compound & space group & method & result \\
\hline
monoclinic YNiMn$_2$O$_6$ & Pc & DFT-r2SCAN & density 5.75 g/cm³; cohesive energy 5.53 eV/atom; states at Fermi level 0.17 per eV per atom \\
trigonal Na$_2$AgBr$_3$ & P$\bar{3}$m1 & optB86b-vdW & density 4.29 g/cm³; energy above competing phases 11 meV/atom \\